r²SCAN+U+rVV10 gives NiMo2Cl8 in C2/m a density of 3.51 g/cm³ and an energy above competing phases of 102 meV/atom.

r2SCAN gives CeScCdH7 in C2/m a density of 5.10 g/cm³, an energy above competing phases of 82 meV/atom, a cohesive energy of 2.96 eV/atom and a states at Fermi level of 0.29 per eV per atom.

r²SCAN+U predicts that YMnBO5 in C2/c has a density of 5.02 g/cm³ and an energy above competing phases of 60 meV/atom.

r²SCAN+rVV10 gives Bi2MnHfS6 in P21/c a density of 6.42 g/cm³, an energy above competing phases of 26 meV/atom and a cohesive energy of 4.33 eV/atom.

r2SCAN gives Mn3MoN4 in P-43m a density of 5.37 g/cm³ and a cohesive energy of 4.90 eV/atom.

r2SCAN gives CaTi2Te5 in C2/m a density of 5.43 g/cm³, an energy above competing phases of 46 meV/atom, a cohesive energy of 3.91 eV/atom and a states at Fermi level of 0.23 per eV per atom.

r2SCAN gives Ti3N in R-3 a density of 4.75 g/cm³, a cohesive energy of 5.76 eV/atom and a states at Fermi level of 0.785 per eV per atom.

r²SCAN+rVV10 predicts that BiP2O6F in P21 has a density of 4.49 g/cm³ and a cohesive energy of 5.02 eV/atom.

r²SCAN+rVV10 predicts that NaReSiO6 in P2/c has a density of 4.65 g/cm³, an energy above competing phases of 45 meV/atom and a cohesive energy of 5.75 eV/atom.

r2SCAN predicts that Fe4Co8Al3P in R-3m has a density of 7.45 g/cm³, an energy above competing phases of 12 meV/atom, a cohesive energy of 4.79 eV/atom and a states at Fermi level of 0.17 per eV per atom.

r²SCAN+rVV10 gives Ni2ZrCN4 in Pmm2 a density of 3.89 g/cm³, an energy above competing phases of 144 meV/atom, a cohesive energy of 5.79 eV/atom and a states at Fermi level of 0.23 per eV per atom.

r²SCAN+rVV10 gives Rh2SbTe6 in P-31c (nonmagnetic calculation) a density of 7.68 g/cm³, a cohesive energy of 3.62 eV/atom and a states at Fermi level of 0.327 per eV per atom.

r2SCAN gives ScTa2Os5B2 in P4/mbm a density of 16.93 g/cm³, an energy above competing phases of 86 meV/atom, a cohesive energy of 7.72 eV/atom and a states at Fermi level of 0.39 per eV per atom.

r²SCAN+rVV10 predicts that MnRu2Se5 in Pca21 has a density of 7.51 g/cm³, an energy above competing phases of 59 meV/atom and a cohesive energy of 4.38 eV/atom.

r²SCAN+U predicts that MgFeGeVO6 in P1 has a density of 4.94 g/cm³ and an energy above competing phases of 41 meV/atom.

r²SCAN+rVV10 gives Zr2AlSb2 in P-4c2 a density of 6.04 g/cm³, an energy above competing phases of 585 meV/atom, a cohesive energy of 4.40 eV/atom and a states at Fermi level of 0.67 per eV per atom.

r²SCAN+rVV10 gives BiSbF in P21/c a density of 7.74 g/cm³, an energy above competing phases of 79 meV/atom, a cohesive energy of 3.19 eV/atom and a states at Fermi level of 0.06 per eV per atom.

r2SCAN gives La2Mg3Ge3 in C2/m a density of 4.69 g/cm³, an energy above competing phases of 26 meV/atom, a cohesive energy of 3.76 eV/atom and a states at Fermi level of 0.09 per eV per atom.

r²SCAN+U gives orthorhombic lithium manganese(III) oxide a density of 4.23 g/cm³ and an energy above competing phases of 10 meV/atom. As measured, it has a density of 4.2 g/cm³ (orthorhombic).

r²SCAN+rVV10 predicts that B6S in Pbcm has a density of 2.55 g/cm³, an energy above competing phases of 15 meV/atom and a cohesive energy of 6.14 eV/atom.

r²SCAN+rVV10 gives NbPTe3Se in P-1 a density of 5.95 g/cm³, an energy above competing phases of 68 meV/atom, a cohesive energy of 3.80 eV/atom and a states at Fermi level of 0.22 per eV per atom.

r²SCAN+U gives Ru2VO6 in P42/mnm a density of 6.23 g/cm³, an energy above competing phases of 18 meV/atom and a states at Fermi level of 0.24 per eV per atom.

r²SCAN+rVV10 gives Ni3BiN in P63/mmc a density of 10.27 g/cm³, an energy above competing phases of 343 meV/atom, a cohesive energy of 4.08 eV/atom and a states at Fermi level of 0.64 per eV per atom.

r²SCAN+rVV10 predicts that AlSnN in Pmn21 has a density of 5.59 g/cm³, an energy above competing phases of 253 meV/atom, a cohesive energy of 4.87 eV/atom and a states at Fermi level of 0.13 per eV per atom.